Computed values

aqueous reaction CH3COOH + Ga(OH)2(OGa(OH)2(H2O))(H2O) → Ga(OH)2(OC(O)(CH3))(H2O) + Ga(OH)3(H2O), undissociated species, c = 1 mol/L, pure H2O as implicit solvent only | DLPNO-CCSD(T)/CBS//B3LYP-D4 plus ωB97M-V/SMD solvation (remark: checked against only a few measurements) | Gibbs energy of reaction at 25 °C 22.4 kJ/mol
GaAs(110), with one OH on each top Ga and one H on each top As, etch step *Ga + *AsH2 + HF(g) → *Ga-F + AsH3(g) (HF turning AsH2 into AsH3; once the site has reacted with 1 HF), lateral cell area of 1.35 nm² | rev-vdW-DF2//r2SCAN+rVV10 (remark: not checked against measurements; a higher saddle may lie on the way; a lower path may exist; a surface atom is also pulled from its site; the saddle covers only a later part of the step; the surface is metastable, as it has a lower form) | activation barrier (from the adsorbed state) 1.22 eV | transition-state energy (relative to the separated reactants) 0.34 eV
NbC (No. 225), cleavage fracture on (211) planes, a cut that shares one atomic plane's atoms between the two sides, with C outermost on one side and Nb on the other | PBEsol on rescaled r2SCAN geometries (remark: not checked against measurements; may be of another magnetic state; this cut was chosen for its relaxed work, and a flat one may break fewer bonds) | rigid work of separation (both faces together, unrelaxed) 8.66 J/m² | peak traction (in rigid separation, estimated at r2SCAN's peak opening) 55.9 GPa
amorphous AlOF, reaction Al* + F* + Zn(C2H5)2(g) → Al(C2H5)* + ZnF(C2H5)(g) at a top Al atom (originally bonded to 4 F and 2 O), in a rebuilt form of the surface, 1.39 nm² cell | r2SCAN+rVV10 (remark: not checked against measurements; one site of one small amorphous model) | reaction energy of the ligand's uptake 0.89 eV
gas-phase reaction MoO2Cl2 + H2O → MoO2Cl(OH) + HCl | PBE0-D3(BJ) | magnitude of the transition state's imaginary frequency 685 cm-1 | O-H distance in the transition state (breaking bond) 1.297 Å | Mo-Cl distance in the transition state (breaking bond) 2.787 Å | Cl-H distance in the transition state (forming bond) 1.458 Å | Mo-O distance in the transition state (forming bond) 1.998 Å
the gas-phase reaction LaBr3 → LaBr2 + Br | ωB97M-V//PBE0-D3(BJ) (remark: not checked against measurements) | bond dissociation enthalpy at 298 K 454.1 kJ/mol | Gibbs energy of reaction at 298 K and 1 bar 415 kJ/mol | Gibbs energy of reaction at 500 K and 1 bar 386 kJ/mol | Gibbs energy of reaction at 700 K and 1 bar 358 kJ/mol
Co (No. 194), freestanding nanowire (growth direction [2-1-10], diameter 0.87 nm), periodic cell containing 14 atoms | r2SCAN on rescaled PBEsol geometries (remark: not checked against measurements) | excess energy over the bulk crystal (0 K) 0.802 eV/atom | excess energy per nominal surface area (0 K) 2.65 J/m²
organosilicate glass (SiCOH) with CH2 as a quarter of its bridges (modelled as Si32C16O48H32), reaction Si-C + H2O → Si-OH + H-C of one molecule with one Si-C bond, at one 1.86 Å bond picked as typical, with the attacked Si bonded to 2 O and 2 C, and the leaving C to 2 H and 2 Si at angles of 108°, 110° and 118° to the bond | r2SCAN on r2SCAN+rVV10 geometries (remark: the same calculation in r2SCAN+rVV10 missed its lab check on reaction energies; the glass is a bond-switching model) | reaction energy (from the free gas and the empty glass, negative if favourable) -0.16 eV
amorphous Al2O3 film surface with an areal OH density of 7.2/nm², reaction O-[C4H12NSi]* + MoF6 → O-MoF5* + [C4H12NSi]F at a full inhibitor layer of bis(dimethylamino)dimethylsilane (bound by SiMe2(NMe2)2 + H* → SiC4H12N* + C2H7N; 1.8 per nm²), less one molecule per cell,, 10 Pa gas pressure, 1.11 nm² cell | transition-state theory on optB88-vdW//r2SCAN+rVV10 (remark: not checked against measurements; from a constrained structure, not a true saddle; one patch of a glass that a learned potential made; other bonds change too; the slab has a lower form; with estimated vibrations) | log10 of the net rate per site in s⁻¹, ignoring competing reactions (250 °C) -0.6 | log10 of the net rate per site in s⁻¹, ignoring competing reactions (400 °C) -0.6 | log10 of the net rate per site in s⁻¹, ignoring competing reactions (550 °C) -0.7
single Fe atom on unsupported graphene with a 5-7-7-5 Stone-Wales defect | r2SCAN+rVV10 (remark: this method missed its lab check) | binding energy (at its deepest site, against the free atom, positive if bound) 1.42 eV | energy relative to the free atom (at the transition state for passing through) 1.59 eV | energy relative to bulk Fe (at its deepest site) 3.46 eV | energy relative to bulk Fe (at the transition state for passing through) 6.48 eV | energy relative to an adatom on the pristine sheet (at its deepest site) -0.76 eV | energy relative to an adatom on the pristine sheet (at the transition state for passing through) 2.25 eV
dissociative electron attachment to gas-phase SbOF3 yielding SbOF2⁻ + F | B2GP-PLYP-D3(BJ)//ωB97X-D3(BJ) (remark: not checked against measurements) | thermochemical threshold energy at 0 K -0.21 eV
clean Mo(110), reaction Mo(CO)6 → Mo(CO)5* + CO* at a full inhibitor layer of trimethylamine (bound by NMe3 → C3H8N* + ½ H2; 3.3 per nm²), 10 Pa gas pressure, 1.54 nm² cell | transition-state theory on r2SCAN+rVV10 (remark: not checked against measurements; from a constrained structure, not a true saddle; the rate leaves out the wait in a deeper state, so may be far too fast; the top may be a constrained point on the way into the layer; with estimated vibrations) | log10 of the prefactor of the reaction from the adsorbed state in s⁻¹ (250 °C) 10.8 | log10 of the rate constant of the reaction from the adsorbed state in s⁻¹ (250 °C) 12.2 | log10 of the reverse rate constant in s⁻¹ (250 °C) -6.5 | log10 of the reaction probability per collision (250 °C) -0.5
c-Si, Pt–Sn defect pair (Pt_Si–Sn_Si), net spin moment: 0 μB for charge +2, 1 μB for charge +1 | HISS (remark: the carrier changes its orbital on the way; such barriers missed their lab check, and real ones can be far lower) | Marcus capture barrier (electron capture at charge +2) 2.15 eV | classical capture barrier from the configuration-coordinate curves (hole capture at charge +1) 0.01 eV | Marcus capture barrier (hole capture at charge +1) 0.01 eV
Mn–Rh pair (neutral atoms, isolated), lowest-energy state found, separate α and β spatial orbitals | scalar-relativistic r2SCAN (remark: spin-contaminated, so the true ground state's may differ) | net number of unpaired spins (1.8 Å apart) 4 | net number of unpaired spins (2 Å apart) 4
low-density amorphous InGaZnO4 (5.24 g/cm³), Ga atom (bonded to 4 O; 3.77 Å from the defect) at an O vacancy holding one H (charge -1; as H on metal; the missing O was bonded to 1 In, 1 Ga and 1 Zn; nearest metals Zn at 1.6 Å, Ga at 2.1 Å, In at 2.7 Å, In at 3.6 Å and In at 3.7 Å) | LAK on r2SCAN geometries (remark: such values missed their lab check; a learned potential made the glass; metals trap two of the electrons, and in HSE06 such forms are almost never as stable as charge +1; includes a lasting rearrangement of the glass) | quadrupole coupling C_Q of ⁷¹Ga -14.8 MHz
gaseous CuCp2, name: bis(cyclopentadienyl)copper | ωB97M-V//ωB97X-D3(BJ) (remark: spin-contaminated) | C 2p share of the orbital emptied by vertical ionization 79 % | Cu 3d share of the orbital emptied by vertical ionization 20 % | root-mean-square radius of the orbital emptied by vertical ionization 2.2 Å
the aqueous cleavage of the Si-N bond of Si(NH2)3-N(CH3)SiH3 (a cluster model of SiCN) by F⁻, 3 further explicit waters, etchant at 1 mol/L, associative path | ωB97M-V/SMD//B3LYP-D4 (remark: this method missed its lab check) | Gibbs energy of the reactant complex relative to the separated reactants (25 °C) 33.8 kJ/mol | Gibbs energy of the first transition state relative to the separated reactants (Si-F forms, 25 °C) 72.5 kJ/mol | Gibbs energy of the first intermediate relative to the separated reactants (adduct, 25 °C) 55.0 kJ/mol | Gibbs energy of the second transition state relative to the separated reactants (H transfer, 25 °C) 78.7 kJ/mol | Gibbs energy of the second intermediate relative to the separated reactants (adduct, 25 °C) 66.2 kJ/mol | Gibbs energy of the third transition state relative to the separated reactants (Si-N breaks, 25 °C) 67.0 kJ/mol
fluorinated (110) face of rutile-phase SnO2 with, per square nanometer, 4.7 terminal and 4.7 bridging fluorine atoms and an additional 4.7 adsorbed HF, removal of one surface atom as SnF4(g), lateral cell area of 1.29 nm² | HSE06//r2SCAN+rVV10 (remark: not checked against measurements; a rebuilt layer, which a real surface needn't reach; an upper bound; sensitive to the slab's thickness) | removal energy (at the easiest site found, with any ligands taken from the surface) 0.99 eV
indiffusion of atomic oxygen at the aluminum/iridium-terminated IrAl(110) surface, most weakly bound O adatom at a coverage of 9.8 atoms/nm² (5 per cell), the rest remaining adsorbed, from its most stable surface site to its most stable subsurface site within 2.15 Å of the surface | rev-vdW-DF2 (remark: not checked against measurements; the saddle leads to a state with another adatom moved) | overall barrier (without zero-point energy) 1.96 eV | zero-point correction to the barrier 0 eV | rate prefactor (300 °C) 4e+12 s⁻¹
reduced-density amorphous SiO2, one NH3 molecule, most favorable site in one cell, center to nearest glass atom 2.16 Å before insertion, shortest contact after insertion 1.90 Å for N–Si, no thermal motion | r2SCAN+rVV10 (remark: the glass is a bond-switching model) | harmonic wavenumber of the guest with the glass held still (7th highest mode) 830 cm-1 | harmonic wavenumber of the guest with the glass held still (8th highest mode) 750 cm-1 | harmonic wavenumber of the guest with the glass held still (9th highest mode) 480 cm-1 | harmonic wavenumber of the guest with the glass held still (10th highest mode) 300 cm-1 | harmonic wavenumber of the guest with the glass held still (11th highest mode) 180 cm-1 | harmonic wavenumber of the guest with the glass held still (12th highest mode) 120 cm-1
aqueous Si-N bond scission in Si(NH2)3-N(SiH3)2 (a cluster representing silicon nitride) by HF in the presence of H3O⁺, 1 M pre-complexed etchant, +3 explicit H2O, associative route | PBE0-D3(BJ)/SMD//B3LYP-D4 (remark: this method missed its lab check; probably overstates the barrier, as another protonated group would leave first; ωB97M-V's Si-N barriers are far below those from measured etch rates) | Gibbs energy barrier at 25 °C (largest rise from the reactants or any minimum reached first) 75.9 kJ/mol | log10 of the Eyring rate per bond in s⁻¹ (25 °C, 1 mol/L of preassociated etchant) -0.5
bare NiAl (110) substrate, W atom (in F5W; bonded to 5 F, and to Ni of the surface) of reacted WF6 (split into F5W (on Al and Ni) and F (on Al)), surface concentration Γ = 1.08 nm⁻² | RPBE ΔSCF on r2SCAN+rVV10 geometries (remark: its lab check passed, but had no case like this; its calibration, in a metal, may not carry over; other products may be lower; less sure for a transition metal in a compound) | core-level W 4f7/2 binding energy (from the Fermi level, calibrated to one measured line) 33.44 eV
sinoite (Si2N2O), H interstitial defect, net spin moment: 0 μB for charge +1, 1 μB for charge 0 | DFT (r2SCAN) (remark: a lower electronic state was found; one charge is never the lowest (negative U); from an extrapolated curve; such values missed their lab check) | relaxation energy (charge 0, from the geometry of charge +1) 2.99 eV
gas-phase reaction PCl3 + NH3 → PCl2(NH2) + HCl | PBE0-D3(BJ) (remark: not checked against measurements; the barrier from the reactants' complex may be much higher) | activation enthalpy at 298 K (one step, from separated reactants) 27.5 kJ/mol | activation entropy at 298 K and 1 bar (one step, from separated reactants) -145 J/(mol K)
the reaction IrH(PF3)4(g) + 1/2 N2H4(g) → Ir(s) + 4 PF3(g) + NH3(g) | RPBE//rev-vdW-DF2 (remark: this method missed its lab check, putting depositions too far uphill) | electronic reaction energy 0.72 eV | reaction free energy with each gas at 1 bar (200 °C) -2.15 eV | reaction free energy with each gas at 1 bar (300 °C) -2.70 eV | reaction free energy with each gas at 1 bar (400 °C) -3.24 eV
Ru (No. 194), V replacing Ru at the I_2 fault, (0001) plane, | DFT (r2SCAN) | Bader charge of V (on the site nearest the fault plane) 1.16 e | distance from V to its nearest atom (on the site nearest the fault plane) 2.631 Å | Bader charge of V (far from the fault) 1.17 e | distance from V to its nearest atom (far from the fault) 2.625 Å | relaxation volume (far from the fault) -0.3 Å³
gas-phase reaction Ge(dmae)2 → Ge(dmae) + dmae, dmae: 2-dimethylaminoethoxo | a collision-limit estimate on r2SCAN-D4//PBE0-D3(BJ) (remark: not checked against measurements) | log10 of an upper bound on the high-pressure rate constant in s⁻¹ (200 °C) -18.2 | log10 of an upper bound on the high-pressure rate constant in s⁻¹ (300 °C) -11.3 | log10 of an upper bound on the high-pressure rate constant in s⁻¹ (400 °C) -6.4
aqueous Si(CH3)2(OSi(CH3)3)-OSi(CH3)3, initial state, bond at the dash not yet attacked | B3LYP-D4/C-PCM | Si-O distance (bond to the leaving group) 1.647 Å
H2S/zb-ZnS(110) (one molecule per top-layer Zn, 1/3 dissociated into SH and H), band of the S-H stretch of SH2 bonded to Zn (the 3rd highest in wavenumber of 6 such; one mode per cell), lateral cell size 1.2 nm² | rev-vdW-DF2 | harmonic wavenumber 2223 cm-1
wurtzite AlN containing 16.7 at.% scandium relative to total cations, (0001) growth plane, -2% biaxial strain, disorder represented by a single quasi-random Al40Sc8N48 supercell | r2SCAN+rVV10 (remark: not checked against measurements) | static permittivity perpendicular to c (at fixed strain) 8.39 | static permittivity along c (at fixed strain) 10.17
the reaction Al(CH3)2(Cp)* → Al(CH3)2* + (Cp)* on Al-terminated θ-CuAl2(001) | RPBE//rev-vdW-DF2 (remark: DFT didn't follow the whole path; the top lies below the separated reactants or products) | energy of the transition state relative to the gas-phase reactant 0.43 eV
amorphous In-Ga-Zn-O (In:Ga:Zn = 3:1:2), O atom (bonded to 1 In, 1 Ga and 1 Zn at 1.83 to 2.08 Å), quenched, defect-free, sample ID 7 | LAK on r2SCAN geometries (remark: such values missed their lab check; a learned potential made the glass) | quadrupole coupling C_Q of ¹⁷O 4.65 MHz